Simulation summary

Formula, Space group, Functional, Remark, Result
tetragonal ZnPt₄Sr₂Si₃, No. 115, r²SCAN, -, blueshift of the highest-frequency Raman-active mode under 1% linear compression 15.4 1/cm
GaAl2N3, Cm, r²SCAN, -, "κ_lat along the a axis at 300 K from the phonon Boltzmann equation in r2SCAN 110.27 W m-1 K-1; lattice thermal conductivity along the b axis at 300 K (BTE, r2SCAN) 156.20 W m-1 K-1; r2SCAN BTE lattice thermal conductivity along c at 300 K 116.45 W m-1 K-1; phonon mean free path at 50% cumulative lattice thermal conductivity at 300 K (BTE, r2SCAN) 622.1 nm; direction-averaged phonon thermal conductivity of the isotopically pure crystal at 300 K from the Boltzmann transport equation with r2SCAN 134.66 W m-1 K-1; proportion of heat-carrying phonon scattering due to four-phonon interactions in an r2SCAN BTE calculation at 300 K 2.0 %"
scheelite HfGeO₄, -, "a photodiode's simulation (drift-diffusion, with HSE06's gap and carriers and r²SCAN+rVV10's spectrum)", "for evenly absorbed light, since the calculation absorbs none", photodiode 3 dB bandwidth 2.00 GHz; photocurrent density at saturation 1111.0 A/cm²
tetragonal InPt₇Ca₂P₃, No. 119, r²SCAN, -, enthalpy of formation -0.9 eV/atom
TiV3B8, P6/mmm, "r²SCAN, Reuss's bound at 300 K", -, r2SCAN Reuss-averaged bulk modulus at 300 K 270.8 GPa
trigonal Bi₂Ge₂Te₅, -, HSE06, without spin-orbit coupling, calculated energy band gap 0.9 eV
Sm2MnTiO6, P21/c, Boltzmann equation in r²SCAN+U, -, "wave-like tunneling fraction of the lattice thermal conductivity at 300 K from the Boltzmann transport equation with r2SCAN+U 12.16 %; mean phonon Γ/ω (r2SCAN+U, 300 K) 3.2 %"
tetragonal Ga₃Nb₅, No. 140, PBEsol, -, total magnetic moment per atom 0.0 Bohr magnetons per atom
rhombohedral HgMg₄S₅, No. 160, DD-r²SCANH with spin-orbit coupling, -, calculated energy band gap 3.0 eV
monoclinic ZrMgLa₂O₆, No. 14, r²SCAN+U, -, theoretical density 6.13 g/cm3; energy above the convex hull of competing phases 4 meV/atom
tetragonal Ga₄GeAs₂Se, No. 121, strained cells' stresses (r²SCAN+rVV10), -, P-wave modulus M as provided to AMSET 124 GPa
wurtz-stannite CdLi₂GeS₄, -, r²SCAN, -, total magnetic moment per atom 0.0 Bohr magnetons per atom
monoclinic Ir₂Mn(101) surface, No. 8, r²SCAN+rVV10, -, E_surf 2.8 J m⁻²
orthorhombic CoLaGe₂, No. 63, r²SCAN, -, total magnetic moment per atom 0.0 Bohr magnetons per atom
monoclinic HfSeS, No. 11, HSE06+D3, -, calculated minimum direct energy gap 1.35 eV; theoretical density 7.09 g/cm3; energy above the convex hull of competing phases 4 meV/atom
tetragonal In₇CdK₂, No. 115, r²SCAN, -, total magnetic moment per atom 0.0 Bohr magnetons per atom